Computed values

At the r2SCAN on r2SCAN+rVV10 geometries level, intact adsorbed ZrCl4 on clean, dimerized Si0.5Ge0.5(100) with p(2x2) dimer buckling (at a coverage of 0.82/nm²) (remark: one random arrangement of the alloy) shows an adsorbate-induced vacuum level shift relative to the adsorbate-free surface of 0.36 eV.
According to optB88-vdW//rev-vdW-DF2, the reaction (CH3)2NNH2* → CH3N(CH2)NH2* + H* on Ru(0001) precovered with 1.3 cod per nm² (1.59 nm² cell, cod: 1,5-cyclooctadiene) (remark: the same calculation in rev-vdW-DF2 missed its lab check on clean surfaces' barriers) has an Ea from the adsorbed reactant of 0.72 eV.
According to r2SCAN+rVV10, polar orthorhombic (Pca21) HfO2 with Y on 12.5% of the cation sites and compensating vacancies on 3.12% of the O sites ((001) film at +2% biaxial strain, one quasi-random Hf28Y4O62 cell, uniform polarization reversal with oxygen crossing the cation planes, through Pbcm) (remark: this method missed its lab check; real films switch at far lower fields) has a theoretical intrinsic coercivity from the steepest slope of the polarization-reversal path, forward of 17.9 MV/cm and an intrinsic coercive field for backward switching, from the steepest slope of the energy path of 28.1 MV/cm.
According to r2SCAN+rVV10, a w-AlN(0001) parallel-plate capacitor (WSi2(110) plates, shorted, V = 0) (8 cation planes thick, tetragonal WSi2 strained to fit the film, abrupt single-domain model, polarized from bottom to top, with one N moved from the film's outermost layer into the electrode at the bottom interface, one per 75 Å², neutral cell, planes counted from the interface that the polarization points away from) (remark: not checked against measurements; an electrode reconstructed) has an average Bader charge of the cations in cation plane 7 of 2.40 e and an average Bader charge of the cations in cation plane 8 of 2.27 e.
At the transition-state theory on PBEsol level, an isolated Al adatom at the A-type step (square microfacet) of Hf(0001) (remark: the same calculation in r2SCAN+rVV10 missed its lab check on barriers; the prefactor is assumed, and may be tenfold off) shows a step-edge exchange rate per path for adatom descent at 25 °C of 5.7e+06 s⁻¹, a step-edge exchange rate per path for adatom descent at 100 °C of 9.2e+07 s⁻¹, a step-edge exchange rate per path for adatom descent at 250 °C of 2.2e+09 s⁻¹ and a step-edge exchange rate per path for adatom descent at 400 °C of 1.3e+10 s⁻¹.
At the harmonic transition-state theory on RPBE//rev-vdW-DF2 level, the reaction CH3C(CH)O* → CH3C(C)O* + H* on Al-terminated RuAl(100) shows a log10 of the rate constant of the forward reaction in s⁻¹ at 200 °C of -4.2, a log10 of the rate constant of the forward reaction in s⁻¹ at 300 °C of -1.3, a log10 of the rate constant of the forward reaction in s⁻¹ at 400 °C of 0.7 and a log10 kb (s⁻¹ per site, unit coverages) at 300 °C of 2.1.
At the DD-r2SCAN level, a defect pair of an In vacancy defect and a Te atom occupying an As lattice site in CuAu-I ordered InGaAs2 (atomically ordered alloy, global-minimum geometry for each charge state q) (remark: not checked against measurements) shows a min eig(Pij), elastic dipole tensor, q = -1, EF − E_VBM = 0 (positive for expansion) of -12.1 eV, an intermediate principal value of the elastic dipole tensor (positive = expansive) for charge state -1, Fermi level at the VBM of -5.3 eV and a most positive principal value of the elastic dipole tensor for charge state -1, Fermi level pinned at the VBM (positive for an expansive defect) of -1.2 eV.
According to r2SCAN+rVV10, one O atom on free-standing monolayer h-BN with a four-atom hole (one N and its three neighbours) whose 6 rim atoms are replaced by O (remark: the top is that of leaving the landing site, not of the opening itself; assumes that the spin changes freely; changing places with one of the sheet's atoms may be far easier) has a ZPE correction to Ea for passing through the sheet, from the adsorbed configuration of -0.10 eV.
At the HSE06-D3(BJ)//r2SCAN+rVV10 level, the ligand transfer F* + HBr → Br* + HF, which hands Br to a top Al atom (originally bonded to 5 F) on α-AlF3(01-12) at its fivefold-coordinated site (1.92 nm² supercell) (remark: r2SCAN+rVV10 missed its lab check on barriers; no saddle was found; the ligand ends on another atom) shows an activation barrier relative to the adsorbed state of 1.17 eV.
According to r2SCAN, a Ga atom (bonded to 4 O at 1.82 to 1.94 Å) in amorphous 2:3:1 indium-gallium-zinc oxide (pristine structure from quench run 6) (remark: such values missed their lab check; a learned potential made the glass) has a ⁷¹Ga NMR quadrupolar coupling parameter C_Q of 21.2 MHz and an EFG tensor asymmetry of 0.45.
At the HSE06-D3(BJ)//r2SCAN+rVV10 level, the reaction Si2H6(g) + H* → Si2H5* + H2(g) (exchange with a surface group; the molecule's Si atom gives one of its own H atoms to the leaving group, and takes the surface's) at a surface Sn atom next to Ge on H-covered Ge(001)-2×1 (2.56 nm² cell) (remark: not checked against measurements) shows an activation barrier relative to the adsorbed state of 2.24 eV, a transition state energy with respect to the isolated reactants of 1.70 eV, an Ea,rev (from adsorbed products) of 2.49 eV and an energetic span of the reaction path, desorption included (largest rise from any state to a later one) of 2.24 eV.
According to rev-vdW-DF2//r2SCAN+rVV10, the ligand transfer F* + Al(C2H5)3 → C2H5* + AlF(C2H5)2, which hands C2H5 to a top Sc atom (originally bonded to 5 F) on (100) ScF3 at the fivefold site (1.62 nm² supercell) (remark: not checked against measurements; the product has a lower form) has a ΔE_rxn (separated reactants → separated products) of 1.15 eV and an energy to desorb the gaseous product of 1.84 eV.
According to HSE06 + one-dimensional multiphonon theory, Zr on Hf's site in HfO2 (Pca21) (net spin 0 μB at charge 0 and 1 μB at charge -1) (remark: from an extrapolated curve; such values missed their lab check badly, and real capture can be far faster) has a σn(T = 300 K) for direct multiphonon capture of an electron at a defect of charge 0 of 4.4e-15 cm², a σn(T = 150 K) for direct multiphonon capture of an electron at a defect of charge 0 of 5.2e-15 cm², a σn(T = 450 K) for direct multiphonon capture of an electron at a defect of charge 0 of 4.1e-15 cm², a Cn (300 K, direct multiphonon capture, defect charge q = 0 before capture) of 3.7e-08 cm³/s and a local Arrhenius activation energy of the electron-capture cross-section σn at about 300 K, trap charge 0 before capture of 0.00 eV.
At the r2SCAN+rVV10 level, the etch step Br2(g) → Br (on 1 O) + Br (on 1 Zr) (Br2 breaking its Br-Br bond) on bare monoclinic ZrO2(-111) (1.33 nm² cell) shows a change in surface-normal dipole per cell with products adsorbed vs. the pre-reaction surface (outward positive) of -0.39 e Å.
At the HSE06 on r2SCAN geometries level, Mn on Al's site at the Al core of the 30° Shockley partial in AlAs (F-43m) (Burgers vector 1/6⟨112⟩, line along ⟨110⟩, glide plane (111), core structure: glide set, with its core atoms paired along the line, one defect per 16.1 Å of line) (remark: the same calculation in r2SCAN missed its lab check in Si) shows a segregation energy to the dislocation for charge state 0, sign chosen so that positive means attraction of 1.02 eV.
At the rev-vdW-DF2 level, the band of the antisymmetric Sn-N stretch of N bonded to two C and Sn (mixed with the skeletal bend at N bonded to two C and Sn; 2 modes per cell) at the reacting site after the step O-SiMe3* + Sn(NMe2)4 → O-Sn(NMe2)3* + SiMe3(NMe2) (earlier: SiMe3(NMe2) binds at O-H and loses NMe2 as HNMe2) on Q³ α-cristobalite SiO2(101) surface (4.9 SiOH nm⁻²) (1.6 nm² surface cell) (remark: not checked against measurements; the product may have lower forms) shows an IR intensity per cell with the field normal to the surface of 5.1 km/mol.